Simulation summary

formula & case & theory & remark & thermodynamically stable charge state with the Fermi level at the Si valence band maximum [e] & q(EF = EC), Si [e] \\
\hline
an O vacancy near the interface of HfO2/SiO2 on Si(001) & 0.1 Å into the amorphous SiO2 from interface 3, the second interface of SiO2 with HfO2, at a site bonded to 3 Hf & DFT-r2SCAN & one site in one model; shallow levels aren't counted & 1 & 0.00 \\
H_i close to the Si(001)–Si₂N₂O boundary & 8.4 Å into the Si from interface 1, bonded to 2 Si at charge +1, bonded to 1 Si at charge -1 & TASK & one site in one model; shallow levels aren't counted & 1 & -1 \\
regular Si-Si bond with 2 added Cl atoms near the nitrided SiO₂/Si(001) interface & 1.2 Å into the Si from interface 1 & HISS & one site in one model; shallow levels aren't counted; the passivant doesn't stay bonded at the defect; includes a wider rearrangement of the stack; the defect moves or rebonds away from this site & 2 & -2 \\
V_Si near the HfO₂/Si(001) interface & 4.6 Å into the Si from interface 2, the lower (001) face of Si against HfO2, at a site bonded to 4 Si & TASK & one site in one model; shallow levels aren't counted; a nearby site is lower; a lower state of another sort isn't counted; the defect moves or rebonds away from this site & 0.00 & -2 \\
interstitial N near the interface of Si4O5N2 on Si(001) & 1.5 Å into the Si from interface 2, bonded to 3 Si at charge +1, bonded to 2 Si at charge -1 & DFT-r2SCAN & one site in one model; shallow levels aren't counted; includes a wider rearrangement of the stack; its rebonding leaves an atom further out short of a bond; the defect moves or rebonds away from this site & 1 & -1 \\